According to DFT (PBEsol), NiPt4Al5 intermetallic (P3m1) has a V/N of 14.6 Å³/atom.
According to mTASK, LaVNO (P4/mmm) has a highest spin moment of any atom of 2.746 μB.